Computed values

Task: estimate the rev-vdW-DF2//r2SCAN+rVV10 result for the etch step (*O)3SiF + HF(g) → (*O)2SiF2 + *OH (HF breaking the Si-O back bond; biaxially strained by +2%) on α-cristobalite SiO2(101) slab terminated by 4.9 single Si–OH groups per nm² of surface (1.70 nm² surface cell) (remark: r2SCAN+rVV10 missed its lab check on barriers; a higher saddle may lie on the way).
Answer: activation energy from the adsorbed state 1.46 eV, energy of the transition state with respect to the infinitely separated reactants 0.78 eV and reverse barrier 0.80 eV